r2SCAN meta-GGA predicts that the (111) surface of CdSe (space group F-43m) (21.2 Å slab, with a stepped cut in a cell of 8.67 × 8.67 Å at 60°, on one of the slab's two faces, for the Se atom 1.04 Å below the outermost atom) (remark: may depend on the slab's thickness) has a Bader effective charge Q of -0.83 e and a minimum Se-Cd distance of 2.616 Å.